We ran HSE06 on r2SCAN+rVV10 geometries on polar orthorhombic (Pca21) Hf0.5Zr0.5O2 with Al on 12.5% of the cation sites and Mo on 6.25% of the cation sites (stress-free, one quasi-random Hf13Zr13Al4Mo2O64 cell, uniform polarization reversal through the tetragonal structure) (remark: not checked against measurements; the tetragonal structure is distorted; the reversed state isn't stable) and found that its energy barrier to attain the tetragonal phase is 6.2 meV per formula unit.
We ran PBEsol on HSE06 geometries on Ge-site Mo (MoGe) in rutile germania (charge 0, spin 1, about D2h symmetry, nucleus: Mo with 6 O at 1.97 to 1.99 Å, part of the defect and with the most spin) (remark: not checked against measurements) and found that its ⁹⁵Mo quadrupolar coupling constant CQ is 9.50 MHz.
We ran r2SCAN+rVV10 on the band of the W-O stretch of O bonded to Mo and W (mixed with the Mo-O stretch of O bonded to Mo and W; one mode per cell) at the reacting site after the step MoOCl4 → MoOCl3* + Cl* on uncovered (110) face of tungsten (A_cell = 1.1 nm²) (remark: not checked against measurements; the product may have lower forms) and found that its IR intensity per cell with the field normal to the surface is 8.5 km/mol.
When an O vacancy with added H (charge -1; 0.3 Å into the amorphous HfO2 from the interface; nearest its centre are H at 0.0 Å, Al at 1.6 Å and Hf at 2.0 Å) in a stack of HfO₂ on Al₂O₃ (both amorphous) is calculated with PBEsol on HSE06 geometries (remark: atoms' shifts narrowly missed their lab check; one small model of the interface; includes a wider rearrangement of the stack), the defect-induced Al 2p core-level binding-energy shift without final-state effects, for an individual atom 3.5 Å from the defect centre is -0.27 eV and the defect-induced Al 2p core-level binding-energy shift without final-state effects, for an individual atom 3.7 Å from the defect centre is -0.81 eV.
We ran r2SCAN ΔSCF on r2SCAN+rVV10 geometries on a C atom (in C7H12NOZr; bonded to 3 H and N; one of 2 alike) of the adsorbed product of the step O-Zr(C5H5)(NMe2)2* + H2O → O-Zr(C5H5)(NMe2)(OH)* + HNMe2 (earlier: ZrCp(NMe2)3 binds at O-H and loses NMe2 as HNMe2) on a-InGaZnO₄ with OH coverage of 6.9 nm⁻² (surface concentration Γ = 0.86 nm⁻²) (remark: its lab check passed, but had no case like this; one small patch, and a learned potential made the glass; the surface is metastable, as it has a lower form; the product may have lower forms) and found that its C 1s core ionization energy (relative to the vacuum level of the surface with no adsorbate, calibrated using one experimental peak) is 290.29 eV.
We ran DFT (PBEsol) on perovskite-type SrHfO₃ with 2 Sr replaced by K and 1 O removed, per 8 formula units (most stable of the arrangements considered, mechanically free, symmetry Pm) (remark: not checked against measurements) and found that its minimum Γ-point optical phonon wavenumber (39-atom cell, without LO/TO splitting) is 40 cm-1 and its max. optical phonon freq. at Γ (39-atom cell, no NAC) is 871 cm-1.
We ran spin-polarized r2SCAN+rVV10 on geometries relaxed without spin on a shorted capacitor of tetragonal (P42/nmc) HfO2 (100) between RuAl(110) electrodes (8 cation planes thick, clamped to the polar phase's lattice, pseudocubic indices, fourfold axis in the plane along the polar phase's long axis, CsCl-type RuAl strained to fit the film, abrupt single-domain model) (remark: the same calculation in HSE06 missed its lab check; the film's middle turned polar) and found that its two-interface average electron barrier Φe is 1.52 eV and its hole Schottky barrier φp (top and bottom interface average) is 3.45 eV.
We ran ωB97X-D3(BJ) on the product complex of the gas-phase ligand exchange Ta((CH3)3CN)(N(CH3)2)3 + SiH(CH3)3 → TaH((CH3)3CN)(N(CH3)2)2 + Si(CH3)3(N(CH3)2) (singlet) and found that its Si-N bond distance (bond that forms during the reaction) is 1.81 Å and its Mayer bond order (MBO) of the Si–N bond created during the reaction is 0.83.
When the reaction OH* + AcOH → OAc* + H2O (surface group's replacement) on hydroxylated anatase TiO2(001), with 4.7 terminal OH per nm² (1.28 nm² cell) is calculated with rev-vdW-DF2//r2SCAN+rVV10 (remark: not checked against measurements; a higher saddle may lie on the way; the saddle covers only a later part of the step; the saddle covers only part of the step), the reverse activation barrier measured from the adsorbed final state is 0.05 eV.
When Ni on Y's site in rhombohedral YOF (R-3m) is calculated with r2SCAN with HSE06 band edges (remark: a further charge may be stable; the carriers may be the host's own; a charge may not be stable; this method missed its lab check), the upper limit of the stable charge-state range is 2 e and the lowest stable defect charge state is -3 e.
When Se-site H (HSe) in B1 lead selenide is calculated with r2SCAN+rVV10 with HSE06 band edges (remark: a further charge may be stable; this method missed its lab check), the upper limit of the stable charge-state range is 1 e and the lowest stable defect charge state is 0.00 e.
When the nearest metal to an H on metal at an O vacancy holding two H (charge +2) in amorphous 3:2:1 indium-gallium-zinc oxide is calculated with r2SCAN ΔSCF (remark: not checked against measurements; a learned potential made the glass; without the cell's charged background, about 0.2 eV higher per unit of positive charge), the Ga 2p ⟨ΔEb⟩ over 4 Ga sites (zero at the mean Ga binding energy of the film without defects) is 0.23 eV, the min. ΔBE(Ga 2p) (4 Ga sites, vs. mean Ga BE of the defect-free film) is 0.09 eV and the Ga 2p core-level binding energy shift relative to the Ga average in the defect-free film (maximum over 4 sites where the atom is Ga) is 0.30 eV.